Within DFT-r2SCAN, Al₂CO in Pna2₁ is found to have a calculated density of 3.06 g cm⁻³ and a signed distance to the hull of all other phases (positive above) of 79 meV per atom. Measurements on Al2CO (wurtzite type, P63mc) find a density of 3.09 g/cm³ (X-ray density, x-ray diffraction).
PbMg11Te12 in P3m1 was studied in DFT-r2SCAN, where its calculated density equals 3.99 g cm⁻³, its signed distance to the hull of all other phases (positive above) equals 33 meV per atom and its cohesive energy equals 3.02 eV atom⁻¹.
CoSeS in P213 was studied in DFT-r2SCAN, where its calculated density equals 6.07 g cm⁻³, its signed distance to the hull of all other phases (positive above) equals 24 meV per atom, its cohesive energy equals 3.78 eV atom⁻¹ and its density of states at the Fermi energy equals 0.29 per eV per atom.
Mg15BePbSi15As24P8 in P1 was studied in r2SCANh, where its calculated density equals 3.49 g cm⁻³.
Ba₃VO₅ in P4/ncc was studied in DFT-r2SCAN, where its calculated density equals 5.70 g cm⁻³, its signed distance to the hull of all other phases (positive above) equals -9 meV per atom and its cohesive energy equals 5.72 eV atom⁻¹.
Within r2SCAN+rVV10, RbBi2 in P63/mmc is found to have a calculated density of 7.63 g cm⁻³, a signed distance to the hull of all other phases (positive above) of 29 meV per atom, a cohesive energy of 2.32 eV atom⁻¹ and a density of states at the Fermi energy of 0.44 per eV per atom.
Within DFT-r2SCAN, NaHfS₂ in P6₃/mmc is found to have a calculated density of 5.64 g cm⁻³, a signed distance to the hull of all other phases (positive above) of 54 meV per atom, a cohesive energy of 5.00 eV atom⁻¹ and a density of states at the Fermi energy of 0.33 per eV per atom.
Within DFT-r2SCAN, TbCu₄Ag in F4̄3m is found to have a calculated density of 9.74 g cm⁻³, a signed distance to the hull of all other phases (positive above) of -39 meV per atom and a density of states at the Fermi energy of 0.54 per eV per atom.